Computed values

orthorhombic ordered K0.5Na0.5Ta0.5Nb0.5O3 (Pmmm, orthorhombic) was studied in Hartree-Fock (remark: doubtful: it includes the strain energy of another functional's geometry), where its ΔH_mix relative to KNaNb2O6 (P4/mmm) and KNaTa2O6 (P4/mmm) equals 0.116 meV/atom.